First-principles data

Calculations on Sc3Ga2AlN6 (P3m1) (+3% biaxial strain in the (0001) plane) with GGA-PBE (remark: doubtful) yield an orientationally averaged effective hole mass (harmonic average) of 2.171 m_0.
With GGA-PBE, we obtain for yttrium orthotantalate (YTaO₄) (P-4m2) (at 4.5 GPa) an orientationally averaged effective hole mass (harmonic average) of 1.290 m_0.
With GGA-PBE, we obtain for titanium orthosilicate (TiSiO₄) (F-43m) (remark: doubtful) an orientationally averaged effective hole mass (harmonic average) of 1.670 m_0.
Calculations on Ba2ZrSnO6 (P4/mmm) with DFT-LDA (remark: doubtful) yield an orientationally averaged effective hole mass (harmonic average) of 1.136 m_0.
With vdW-DF-cx, we obtain for Ba2SnO4 (Pnma) an orientationally averaged effective hole mass (harmonic average) of 1.372 m_0.
Calculations on Ga₄Al₂P₅As (Cm) with GGA-PBE yield an orientationally averaged effective hole mass (harmonic average) of 0.292 m_0.
With GFN1-xTB (tight binding), we obtain for W3MoS6Se2 (Imm2) (remark: doubtful) an orientationally averaged effective hole mass (harmonic average) of 1.041 m_0.
Calculations on Hf₄SO₇ (P1) (+2% strain along the [010] axis, no transverse cell relaxation) with GGA-PBE (remark: doubtful) yield an orientationally averaged effective hole mass (harmonic average) of 1.596 m_0.
With r²SCAN+rVV10, we obtain for Na₂Nb₄O₁₁ (C2/m) (remark: doubtful) an orientationally averaged effective hole mass (harmonic average) of 3.134 m_0.
Calculations on ScInSi₂O₇ (C2) with DFT-LDA yield an orientationally averaged effective hole mass (harmonic average) of 2.349 m_0.
Calculations on elpasolite Cs2LiYCl6 (Fm-3m) (-1% uniaxial strain along [110]) with GGA-PBEsol (remark: doubtful) yield an orientationally averaged effective hole mass (harmonic average) of 1.486 m_0.
Calculations on Ag₂ZnSiSe₄ (I-4) with GGA-PBEsol (remark: doubtful) yield an orientationally averaged effective hole mass (harmonic average) of 0.251 m_0.
With PBEsol+D3, we obtain for CdInAlO4 (R3m) (-2% uniaxial strain along [11-20]) (remark: doubtful: the differences between the cells may be largely numerical noise or rounding) an orientationally averaged effective hole mass (harmonic average) of 2.564 m_0.
With GGA-PBEsol, we obtain for ordered Sc₀.₅In₀.₅N (P3m1) an orientationally averaged effective hole mass (harmonic average) of 0.406 m_0.
Calculations on ordered In₀.₂₅Al₀.₇₅BN₂ (Pmm2) with DFT-LDA (remark: doubtful) yield an orientationally averaged effective hole mass (harmonic average) of 0.814 m_0.
Calculations on InAl2As3 (Cm) with GGA-PBEsol yield an orientationally averaged effective hole mass (harmonic average) of 0.196 m_0.
With revTPSS, we obtain for AlInO₃ (R3c) (remark: doubtful) an orientationally averaged effective hole mass (harmonic average) of 2.762 m_0.
Calculations on SrYZnTaO₆ (F-43m) with GGA-PBE (remark: doubtful) yield an orientationally averaged effective hole mass (harmonic average) of 0.713 m_0.
With GGA-PBE, we obtain for Sc₂In₃AlN₆ (Cm) (-3.6% isotropic strain within the (001) plane) an orientationally averaged effective hole mass (harmonic average) of 0.567 m_0, an energy relative to the unstrained structure of 33.36 meV atom⁻¹ and an average in-plane stress (σxx + σyy)/2 (tensile > 0) of -12.38 GPa.
With GGA-PBEsol, we obtain for ordered CuIn₀.₅Al₀.₅Te₂ (I-4) (uniaxially strained by +1.2% along [110]) an orientationally averaged effective hole mass (harmonic average) of 0.144 m_0, an energy relative to the unstrained structure of 0.743 meV atom⁻¹ and a uniaxial stress (+ tensile, − compressive) of 0.751 GPa.
With DFT-LDA, we obtain for ordered BiAl₀.₅Ga₀.₅O₃ (R3) an orientationally averaged effective hole mass (harmonic average) of 1.583 m_0.
Calculations on silicon(IV) oxide (SiO₂) (Fd-3m) with GGA-PBE (remark: doubtful) yield an orientationally averaged effective hole mass (harmonic average) of 1.589 m_0.
Calculations on Pb₂SnTiO₆ (Pmm2) with TPSS (remark: doubtful) yield an orientationally averaged effective hole mass (harmonic average) of 0.673 m_0.
With r²SCAN+D3(BJ), we obtain for ordered Ga₀.₅Al₀.₅N (Cm) an orientationally averaged effective hole mass (harmonic average) of 0.634 m_0.